{"formula": "BaMgAg", "sg": "Pnma", "xc": "r2SCAN", "nearest-neighbour Mg–Ag distance [angstrom]": 2.91, "nearest-neighbour Ba–Ag distance [angstrom]": 3.42}
{"formula": "Mg4ZrPd5", "sg": "P4/mmm", "xc": "r2SCAN", "nearest-neighbour Mg–Pd distance [angstrom]": 2.73, "nearest-neighbour Zr–Pd distance [angstrom]": 2.89}
{"formula": "FeB-type titanium monoboride", "xc": "r2SCAN", "B–B nearest-neighbor distance [angstrom]": 1.81, "nearest-neighbour Ti–B distance [angstrom]": 2.35}
{"formula": "C10H4Br4N2", "sg": "Cc", "xc": "r2SCAN+rVV10", "nearest-neighbour C–H distance [angstrom]": 1.08, "nearest-neighbour C–N distance [angstrom]": 1.32, "C–C nearest-neighbor distance [angstrom]": 1.38, "nearest-neighbour C–Br distance [angstrom]": 1.90}
{"formula": "BaZr4N6", "sg": "Cmcm", "xc": "r2SCAN", "nearest-neighbour Zr–N distance [angstrom]": 2.05, "nearest-neighbour Ba–N distance [angstrom]": 2.65}
{"formula": "Au2Zn3", "sg": "P-3m1", "xc": "r2SCAN", "nearest-neighbour Au–Zn distance [angstrom]": 2.55}
{"formula": "Sc6SbSe2S3", "sg": "C2/m", "xc": "r2SCAN", "nearest-neighbour Sc–S distance [angstrom]": 2.57, "nearest-neighbour Sc–Se distance [angstrom]": 2.78, "nearest-neighbour Sc–Sb distance [angstrom]": 2.85}
{"formula": "Pd8Al21", "sg": "I41/a", "xc": "r2SCAN", "nearest-neighbour Pd–Al distance [angstrom]": 2.54}
{"formula": "BaCl2F8", "sg": "I-4", "xc": "r2SCAN", "nearest-neighbour Cl–F distance [angstrom]": 1.77, "nearest-neighbour Ba–F distance [angstrom]": 2.69}
{"formula": "Ag2CuSiTe4", "sg": "I-4", "xc": "r2SCAN+rVV10", "nearest-neighbour Cu–Te distance [angstrom]": 2.54, "nearest-neighbour Si–Te distance [angstrom]": 2.54, "nearest-neighbour Ag–Te distance [angstrom]": 2.73}
{"formula": "CaPtSn4", "sg": "P21/m", "xc": "r2SCAN", "nearest-neighbour Pt–Sn distance [angstrom]": 2.72, "Sn–Sn nearest-neighbor distance [angstrom]": 3.07, "nearest-neighbour Ca–Sn distance [angstrom]": 3.25}
{"formula": "Sc5AgIn4", "sg": "P4/mmm", "xc": "r2SCAN", "nearest-neighbour Sc–Ag distance [angstrom]": 2.94, "nearest-neighbour Sc–In distance [angstrom]": 3.10}